| Crystal | Theory | Remark | Bond dissociation energy at 0 K [eV] |
|---|---|---|---|
| gas-phase atomization of CH to C + H | r2SCAN-D4//ωB97X-D3(BJ) | not checked against measurements | 3.34 |
| FeBr2(CO)(g) dissociating to FeBr2(g) and CO(g) | PBE0-D3(BJ)//ωB97X-D3(BJ) | not checked against measurements | 0.61 |
| dissociation of BBrI2 into BI2 and Br in the gas phase | B2GP-PLYP-D3(BJ)//ωB97X-D3(BJ) | not checked against measurements | 4.13 |
| gas-phase dissociation MoCp(NH2)2 → MoCp(NH2) + NH2 | ωB97M-V//ωB97X-D3(BJ) | not checked against measurements; a ground state's spin is unsure | 3.18 |
| the gas-phase dissociation TiFCl → TiCl + F | ωB97M-V//ωB97X-D3(BJ) | not checked against measurements | 6.38 |
| gas-phase dissociation Ir(C5Me5)(CO)2 → Ir(CO)2 + C5Me5 | B2GP-PLYP-D3(BJ)//ωB97X-D3(BJ) | not checked against measurements | 4.58 |
| dissociation of CH2FI into CH2F and I in the gas phase | CCSD(T)//ωB97X-D3(BJ) | not checked against measurements | 2.22 |
| gas-phase dissociation Y(vinyl)Cl2 → Y(vinyl)Cl + Cl | CCSD(T)//ωB97X-D3(BJ) | not checked against measurements | 5.36 |
| gas-phase dissociation ZnMe(OAc) → ZnMe + OAc | PBE0-D3(BJ)//ωB97X-D3(BJ) | not checked against measurements | 4.31 |
| dissociation of GeClI2 into GeI2 and Cl in the gas phase | B2GP-PLYP-D3(BJ)//ωB97X-D3(BJ) | not checked against measurements | 2.19 |
| the gas-phase dissociation SiCl2 → SiCl + Cl | B2GP-PLYP-D3(BJ)//ωB97X-D3(BJ) | not checked against measurements | 4.38 |
| the gas-phase dissociation GaMe(CF3) → GaMe + CF3 | B2GP-PLYP-D3(BJ)//ωB97X-D3(BJ) | not checked against measurements | 1.41 |